{"compound": "Ga₃Mg₅", "space_group": "Cmmm", "method": "r²SCAN", "volume-specific absorption cross-section σ_abs/V of a small sphere in H₂O (400–700 nm) [μm²/μm³]": 6.9, "volume-specific absorption cross-section σ_abs/V of a small sphere in H₂O (700–1350 nm) [μm²/μm³]": 2.0}
{"compound": "CoNb", "space_group": "Cmcm", "method": "r²SCAN", "volume-specific absorption cross-section σ_abs/V of a small sphere in H₂O (400–700 nm) [μm²/μm³]": 8.5, "volume-specific absorption cross-section σ_abs/V of a small sphere in H₂O (700–1350 nm) [μm²/μm³]": 3.2}
{"compound": "BiZr₂P", "space_group": "P6₃/mmc", "method": "r²SCAN", "volume-specific absorption cross-section σ_abs/V of a small sphere in H₂O (400–700 nm) [μm²/μm³]": 12, "volume-specific absorption cross-section σ_abs/V of a small sphere in H₂O (700–1350 nm) [μm²/μm³]": 5.5}
{"compound": "AlZnMg₆Ba₂", "space_group": "R-3m", "method": "r²SCAN", "volume-specific absorption cross-section σ_abs/V of a small sphere in H₂O (400–700 nm) [μm²/μm³]": 17, "volume-specific absorption cross-section σ_abs/V of a small sphere in H₂O (700–1350 nm) [μm²/μm³]": 4.0}
{"compound": "RhHf₃N", "space_group": "Cmcm", "method": "r²SCAN", "volume-specific absorption cross-section σ_abs/V of a small sphere in H₂O (400–700 nm) [μm²/μm³]": 18, "volume-specific absorption cross-section σ_abs/V of a small sphere in H₂O (700–1350 nm) [μm²/μm³]": 4.6}
{"compound": "Ag₂K₂TeSe₄", "space_group": "C2/m", "method": "r²SCAN+rVV10", "volume-specific absorption cross-section σ_abs/V of a small sphere in H₂O (400–700 nm) [μm²/μm³]": 12, "volume-specific absorption cross-section σ_abs/V of a small sphere in H₂O (700–1350 nm) [μm²/μm³]": 1.2}
{"compound": "Cu₆Sc₅Y", "space_group": "Immm", "method": "r²SCAN", "volume-specific absorption cross-section σ_abs/V of a small sphere in H₂O (400–700 nm) [μm²/μm³]": 27, "volume-specific absorption cross-section σ_abs/V of a small sphere in H₂O (700–1350 nm) [μm²/μm³]": 8.7}
{"compound": "AlVB", "space_group": "Cmcm", "method": "r²SCAN", "volume-specific absorption cross-section σ_abs/V of a small sphere in H₂O (400–700 nm) [μm²/μm³]": 8.4, "volume-specific absorption cross-section σ_abs/V of a small sphere in H₂O (700–1350 nm) [μm²/μm³]": 4.4}
{"compound": "RuYLa₂Sr", "space_group": "P4/mmm", "method": "r²SCAN", "volume-specific absorption cross-section σ_abs/V of a small sphere in H₂O (400–700 nm) [μm²/μm³]": 17, "volume-specific absorption cross-section σ_abs/V of a small sphere in H₂O (700–1350 nm) [μm²/μm³]": 6.9}
{"compound": "AlPd₃Ca₂Si₄", "space_group": "P-4m2", "method": "r²SCAN", "volume-specific absorption cross-section σ_abs/V of a small sphere in H₂O (400–700 nm) [μm²/μm³]": 26, "volume-specific absorption cross-section σ_abs/V of a small sphere in H₂O (700–1350 nm) [μm²/μm³]": 5.7}
{"compound": "NiFeY₂C", "space_group": "P4/mmm", "method": "r²SCAN", "volume-specific absorption cross-section σ_abs/V of a small sphere in H₂O (400–700 nm) [μm²/μm³]": 18, "volume-specific absorption cross-section σ_abs/V of a small sphere in H₂O (700–1350 nm) [μm²/μm³]": 6.7}
{"compound": "AlPt₂LaSi", "space_group": "P4/nmm", "method": "r²SCAN", "volume-specific absorption cross-section σ_abs/V of a small sphere in H₂O (400–700 nm) [μm²/μm³]": 24, "volume-specific absorption cross-section σ_abs/V of a small sphere in H₂O (700–1350 nm) [μm²/μm³]": 7.3}
{"compound": "Sc3MgZr4", "space_group": "P-1", "method": "r²SCAN", "volume-specific absorption cross-section σ_abs/V of a small sphere in H₂O (400–700 nm) [μm²/μm³]": 15, "volume-specific absorption cross-section σ_abs/V of a small sphere in H₂O (700–1350 nm) [μm²/μm³]": 4.8}
{"compound": "Al₃Zr₁₂Hf", "space_group": "P4/mmm", "method": "r²SCAN", "volume-specific absorption cross-section σ_abs/V of a small sphere in H₂O (400–700 nm) [μm²/μm³]": 14, "volume-specific absorption cross-section σ_abs/V of a small sphere in H₂O (700–1350 nm) [μm²/μm³]": 4.2}
{"compound": "Zr2AsP", "space_group": "R3m", "method": "r²SCAN", "volume-specific absorption cross-section σ_abs/V of a small sphere in H₂O (400–700 nm) [μm²/μm³]": 13, "volume-specific absorption cross-section σ_abs/V of a small sphere in H₂O (700–1350 nm) [μm²/μm³]": 4.9}
{"compound": "NiMn₂N", "space_group": "P6₃/mmc", "method": "r²SCAN", "volume-specific absorption cross-section σ_abs/V of a small sphere in H₂O (400–700 nm) [μm²/μm³]": 16, "volume-specific absorption cross-section σ_abs/V of a small sphere in H₂O (700–1350 nm) [μm²/μm³]": 5.2}
{"compound": "Al₃Pt₄ScSr₂", "space_group": "P-4m2", "method": "r²SCAN", "volume-specific absorption cross-section σ_abs/V of a small sphere in H₂O (400–700 nm) [μm²/μm³]": 26, "volume-specific absorption cross-section σ_abs/V of a small sphere in H₂O (700–1350 nm) [μm²/μm³]": 6.3}
{"compound": "Sr2Ag3", "space_group": "Cmcm", "method": "r²SCAN", "volume-specific absorption cross-section σ_abs/V of a small sphere in H₂O (400–700 nm) [μm²/μm³]": 36, "volume-specific absorption cross-section σ_abs/V of a small sphere in H₂O (700–1350 nm) [μm²/μm³]": 7.3}
{"compound": "CdLi₃Si", "space_group": "Cmcm", "method": "r²SCAN", "volume-specific absorption cross-section σ_abs/V of a small sphere in H₂O (400–700 nm) [μm²/μm³]": 9.0, "volume-specific absorption cross-section σ_abs/V of a small sphere in H₂O (700–1350 nm) [μm²/μm³]": 11}
{"compound": "AlGaAg₃", "space_group": "Cmcm", "method": "r²SCAN", "volume-specific absorption cross-section σ_abs/V of a small sphere in H₂O (400–700 nm) [μm²/μm³]": 12, "volume-specific absorption cross-section σ_abs/V of a small sphere in H₂O (700–1350 nm) [μm²/μm³]": 2.6}
{"compound": "Zn₁₂AuCu₆", "space_group": "R-3", "method": "r²SCAN", "volume-specific absorption cross-section σ_abs/V of a small sphere in H₂O (400–700 nm) [μm²/μm³]": 13, "volume-specific absorption cross-section σ_abs/V of a small sphere in H₂O (700–1350 nm) [μm²/μm³]": 2.8}
{"compound": "AlTa₃C₂ MAX phase", "method": "r²SCAN", "volume-specific absorption cross-section σ_abs/V of a small sphere in H₂O (400–700 nm) [μm²/μm³]": 10, "volume-specific absorption cross-section σ_abs/V of a small sphere in H₂O (700–1350 nm) [μm²/μm³]": 3.1}
{"compound": "Eu2Sc2Sn2O", "space_group": "I4/mmm", "method": "r²SCAN", "volume-specific absorption cross-section σ_abs/V of a small sphere in H₂O (400–700 nm) [μm²/μm³]": 18, "volume-specific absorption cross-section σ_abs/V of a small sphere in H₂O (700–1350 nm) [μm²/μm³]": 5.5}
{"compound": "LaSbTe", "space_group": "I4/mmm", "method": "r²SCAN+rVV10", "volume-specific absorption cross-section σ_abs/V of a small sphere in H₂O (400–700 nm) [μm²/μm³]": 14, "volume-specific absorption cross-section σ_abs/V of a small sphere in H₂O (700–1350 nm) [μm²/μm³]": 9.5}